First-principles data

compound, space group, theory, average band spin splitting at the Fermi energy calculated with r2SCAN [meV]
Zr2Te5S, Pm, r²SCAN with spin-orbit coupling, 73
TaSeS, R3m, r²SCAN with spin-orbit coupling, 204
half-Heusler ZrPdBi, -, r²SCAN with spin-orbit coupling, 158
PbPt2Te3, "P3m1, No. 156", r²SCAN with spin-orbit coupling, 146
Zr3Te4S2, "P3m1, No. 156", r²SCAN with spin-orbit coupling, 7
ThRh6As4, "P-6m2, No. 187", r²SCAN with spin-orbit coupling, 28
WNiSiP, "P63mc, No. 186", r²SCAN with spin-orbit coupling, 21
Na3Li2Ir3N3, "P-62m, No. 189", r²SCAN with spin-orbit coupling, 49
CaIrGe3, "I4mm, No. 107", r²SCAN with spin-orbit coupling, 167
Sr2GaSn, "Amm2, No. 38", r²SCAN with spin-orbit coupling, 13
NbMoTe4, "Cm, No. 8", r²SCAN with spin-orbit coupling, 101
LaPtGe, "I41md, No. 109", r²SCAN with spin-orbit coupling, 144
LiMgIr2, "Imm2, No. 44", r²SCAN with spin-orbit coupling, 37
MgOsIr2, Imm2, r²SCAN with spin-orbit coupling, 134
TaMoS4, "Pm, No. 6", r²SCAN with spin-orbit coupling, 126
AgBi2, "R3m, No. 160", r²SCAN with spin-orbit coupling, 160